Calculated properties

Calculations on Pt(CH<sub>2</sub>CHCH<sub>2</sub>) on the silicon-terminated PtSi(011) surface, Miller index referred to axes b < a < c with rev-vdW-DF2 yield a shortest adsorbate-to-substrate Pt–Si bond distance of 2.31 Å, a minimum Pt-Pt bond length between adsorbate and surface of 2.77 Å, a shortest adsorbate-to-substrate C–Si bond distance of 1.94 Å, a maximum Pt–C bond distance in the adsorbate of 2.44 Å, a maximum C–H bond distance in the adsorbate of 1.10 Å and a max. C-C bond length (adsorbate) of 1.50 Å.